Calculated properties

r²SCAN run on V_Si near the interface of HfO2-capped SiO2 on Si(110), 2.8 Å into the Si from interface 1, the upper (110) face of Si against SiO2, at a site bonded to 4 Si (remark: one site in one model; one charge is only metastable; includes a wider rearrangement of the stack; not converged with the cell's size; the same calculation in HSE06 missed its lab check) finished: E(+2/+1) − E_V, with E_V of Si = -0.12 eV, E(+2/0) − E_V, with E_V of Si = -0.31 eV
HISS run on O vacancy near the SiO2/Si(001) interface (model 3), 5.6 Å into the amorphous SiO2 from interface 1 (remark: one site in one model; includes a wider rearrangement of the stack; the same calculation in HSE06 missed its lab check) finished: E(+2/0) − E_V, with E_V of Si = 0.02 eV